## ZrHfAs2S2 in Imm2
HSE results
remark: doubtful: it includes the strain energy of another functional's geometry
formation energy per atom: -1.37 eV atom⁻¹

## GdHg in Pm-3m, (110) surface, 10.4 Å film
r²SCAN results
surface energy per unit area: 0.92 J/m²